1. CoNi (Pm-3m): PBEsol+DMFT maximum long-time d-shell magnetic moment in the paramagnetic phase 1.594 μ_B, max. d-shell μ_inst 1.848 μ_B
2. WVSe4 (Cmm2): PBEsol+DMFT maximum long-time d-shell magnetic moment in the paramagnetic phase 0.399 μ_B, max. d-shell μ_inst 1.856 μ_B, quasiparticle mass enhancement factor m*/mb 1.286
3. Mo4Au3O12 (Im-3): PBEsol+DMFT maximum long-time d-shell magnetic moment in the paramagnetic phase 0.158 μ_B, max. d-shell μ_inst 1.648 μ_B, quasiparticle mass enhancement factor m*/mb 1.180
4. MoSn2S4Se2 (C2/m), (001) plane strained biaxially by -2%: PBEsol+DMFT maximum long-time d-shell magnetic moment in the paramagnetic phase 1.264 μ_B, max. d-shell μ_inst 2.117 μ_B, quasiparticle mass enhancement factor m*/mb 2.164
5. NbC (P-6m2): PBEsol+DMFT maximum long-time d-shell magnetic moment in the paramagnetic phase 0.124 μ_B, max. d-shell μ_inst 1.660 μ_B, quasiparticle mass enhancement factor m*/mb 1.085
6. MnRuGe (P63/mmc), fixed MnCoGe cell: PBEsol+DMFT maximum long-time d-shell magnetic moment in the paramagnetic phase 2.672 μ_B, max. d-shell μ_inst 3.022 μ_B
7. Ni2SiO4 spinel, at 5 GPa: PBEsol+DMFT maximum long-time d-shell magnetic moment in the paramagnetic phase 1.872 μ_B, max. d-shell μ_inst 1.905 μ_B
8. TiZr2N (Immm): PBEsol+DMFT maximum long-time d-shell magnetic moment in the paramagnetic phase 0.136 μ_B, max. d-shell μ_inst 1.551 μ_B, quasiparticle mass enhancement factor m*/mb 1.084